Computed values

a parallel bilayer of GaS with its upper layer shifted 5/12 of the cell's long diagonal from AbbA AbbA stacking (under a vertical pressure of 8 GPa, sites lettered from the bottom, anions in capitals, AbbA BccB is at 1/3) was studied in r2SCAN+rVV10 (remark: not checked against measurements), where its ΔE/ΔH relative to the AbbA BccB stacking equals 37.13 meV per unit cell, its interlayer distance between facing atomic planes equals 2.621 angstrom and its electrostatic potential jump from the vacuum below to the vacuum above equals -26.8 mV. a parallel bilayer of GaSe with its upper layer shifted 1/6 of the cell's long diagonal from AbbA AbbA stacking (under a vertical pressure of 8 GPa, sites lettered from the bottom, anions in capitals, AbbA BccB is at 1/3) was studied in r2SCAN+rVV10 (remark: not checked against measurements), where its ΔE/ΔH relative to the AbbA BccB stacking equals 237.51 meV per unit cell, its interlayer distance between facing atomic planes equals 2.914 angstrom and its electrostatic potential jump from the vacuum below to the vacuum above equals -14.4 mV.